crystal, space group, case, method, result
calcium niobium oxide CaNbO3, R3c, "Fe-on-Ca substitution, 1/6 substitution", r2SCAN+rVV10, N(E) within ~0.4 eV of EF 0.307 states/eV per atom; spin polarization near the Fermi level -34.05 %; largest atomic spin magnetic moment 3.328 Bohr magnetons
Y3Rh2Au3, P-62m, "(10-10) surface, 12.3 Å film", PBEsol, WF 3.50 eV
intermetallic Co3Cu4Al7, P4/mmm, "Zn-on-Al substitution (site 1 of 4), dopant: Zn, 14.3%", PBEsol, N(E) within ~0.4 eV of EF 0.368 states/eV per atom; spin polarization near the Fermi level -0.95 %; largest atomic spin magnetic moment 0.498 Bohr magnetons
Co3Cu, R-3m, "(11-20) surface, 6.1 Å film", HSE06, calculated band-gap energy 0.00 eV